DFT results

Formula, Symmetry, Case, Method, Volume [Å³ per atom]
zinc-blende aluminum monophosphide, -, under uniaxial strain of +0.75% in the [001] direction, GFN1-xTB (tight binding), 22
AlBNP, P3m1, -, PET-MAD-S 1.6+D3(BJ) (machine-learned potential), 11